Calculated properties

[Fe(C4H2O4)(H2O)4]⁺(aq), octahedral, sextet, ligand bound by 2 carboxyl O; ligand, in any protonation state: maleate
functional: B3LYP-D4/C-PCM with no outer waters
distance from the Fe center to the coordinated carboxyl oxygen: 1.909 Å
shortest iron–water bond length: 2.100 Å
d_max(Fe–OH2): 2.125 Å